| crystal | symmetry | case | theory | remark | result |
|---|---|---|---|---|---|
| ZrNb2CrC4 | R3m, #160 | (11-20) slab, 4.7 Å slab | r2SCAN | - | N(E) within ~0.2 eV of E_F 0.326 states/eV per atom; spin polarization ratio near the Fermi energy 25.66 %; largest on-site spin moment 2.183 μ_B |
| YCo2Ge2 | P4/nmm, #129 | (100) slab, 4.0 Å slab | SG4 | doubtful | N(E) within ~0.2 eV of E_F 0.946 states/eV per atom |